DFT results

Formula & Case & Method & Remark & Calculated ε̄_d(maj) − E$_{V}$ of the in-gap Nb d level, majority spin [eV] & Calculated minimum energy of the spin-majority Nb d level in the band gap, measured from the valence band maximum [eV] & Calculated top of the majority-spin-channel Nb d defect band in the gap, referenced to the VBM [eV] & Electron filling of the spin-majority Nb d-derived gap level [%] & PDOS weight on Nb of the majority-spin Nb-d in-gap state [%] \\
\hline
α-Ga$_{2}$O$_{3}$ (R-3c) containing 2.6×10²¹ cm⁻³ substitutional Nb on Ga sites (6.25% site fraction) & neutral dopants in a periodic supercell, undoped r2SCAN lattice parameters, without SOC & LAK on r²SCAN geometries & not checked against measurements & 4.08 & 4.05 & 4.12 & 100 & 80 \\